Computed values

According to DFT-r2SCAN, Y3PdZn3Ge2(10-10) surface (space group P-62m, #189) (11.8 Å film) has a work function of 3.0 eV.
At the AM05 level, the neutral point defect V_{Ir} (next to 3 Ca and 6 Sn) in CaIrSn (space group P31m, #157) (27-atom cell) shows a density of states within about 0.4 eV of the Fermi level of 0.575 states/eV per atom.
According to DFT-r2SCAN, the neutral point defect V_{Cs} (18-fold site) in CsCuBr3 (space group C222_1, #20) (40-atom cell, from the pure elements) has a defect formation energy of 4.8 eV.
According to DFT-r2SCAN, Nb4V2C3(10-10) surface (space group P31m, #157) (4.6 Å film) has a density of states within about 0.2 eV of the Fermi level of 0.905 states/eV per atom.
According to DFT-PBEsol, HfTaGaC (space group P-3m1, #164) (remark: without LO-TO splitting) has a top optical phonon of 664 cm⁻¹.
At the mBEEF level, N substituting for O in Ag2NiO2 (space group R-3m) (25% N) shows a density of states within about 0.4 eV of the Fermi level of 0.253 states/eV per atom, a spin polarisation near the Fermi level of 60.26 %, a net spin moment of the cell of 0.697 μB and a largest spin moment on one atom of 0.766 μB.
At the EV93 level, the (311) surface of ThS2 (space group Fm-3m) (11.9 Å film) shows an ionization potential of 5.2 eV.
At the DFT-PBEsol level, the point defect Co_{Ni} in MnFeNi2 (space group P4/mmm, #123) (1 in 16) shows a density of states within about 0.4 eV of the Fermi level of 1.067 states/eV per atom, a net spin moment of the cell of 0.000 μB and a largest spin moment on one atom of 2.774 μB.
At the DFT (LDA) level, the (010) surface of InGa2P2Sb (space group Imm2) (4.1 Å film) shows an ionization potential of 4.5 eV.
According to DFT-r2SCAN, ScTiP (space group P4/nmm, #129) has an energy of formation of -1.3 eV per atom.
According to DFT-r2SCAN, Ga substituting for Sn in SnInO4 (space group I-4m2) (1 in 5) has a substitution energy of 2.1 eV.
At the DFT-PBEsol level, TaMo2C2 (space group P4/mbm, #127) shows an energy of formation of 0.1 eV per atom.